Formula	Symmetry	Theory	ZT_max (n-type, T = 900 K, κ$_{ph}$ scaled from 300 K)
BiScO4	P2/c	derived from AMSET without the carriers' screening of phonons (r2SCAN's bands fitted to HSE06's, with spin-orbit coupling), and from the phonons' Boltzmann equation (r2SCAN+rVV10)	0.080